crystal; space group; case; method; remark; energy of formation [eV per atom]
Sn2HgO2Cl2; C2/m; -; MS1; -; -0.9
germanium ditelluride; I-42d; -; MACE-MPA-0 (machine-learned potential); doubtful: it relaxed to a cell whose proportions differ from the given one's by over 8%; 0.0
NbP3Ta2; R32; -; PET-OMAD-S (machine-learned potential); -; -1.0
BNU; Cmcm; -; HSE; doubtful: it includes the strain energy of another functional's geometry; -1.1
Mo2Nb3W2; R-3m; -; PET-OMAD-S (machine-learned potential); -; -0.1
Ag2Cl6KRb; P-1; -; SevenNet-l3i5 (machine-learned potential); doubtful: it relaxed to a cell whose proportions differ from the given one's by over 8%; -1.1
Co5Ge4Pt3; Pm; -; PET-OMat-S (machine-learned potential); -; -0.2
Al2Co3Ga; P4/mmm; -; r²SCAN; doubtful: it includes the strain energy of another functional's geometry; -0.4
vacancy-ordered double perovskite Rb2SnBr6; Fm-3m; -; PET-OMat-S+D3(BJ) (machine-learned potential); -; -1.5
AgGaP2Se6; C2; -; rev-vdW-DF2; -; -0.2
LaY5Al4; P4/mmm; -; HSE; doubtful: it includes the strain energy of another functional's geometry; -0.4
In4TaTi5; P4/mmm; -; r2SCAN+D3(BJ)-ATM; doubtful: it includes the strain energy of another functional's geometry; -0.2
As2CoMo; P63/mmc; -; GGA-PBEsol; -; -0.3
Ni6Pd2SbSn3; Pmm2; -; vdW-DF2; -; -0.1
CdNa2S2Se2Si; C2; -; LDA; -; -0.9
Ga2STe; P63mc; two-dimensional structure, 1 layer thick; rVV10; -; -0.4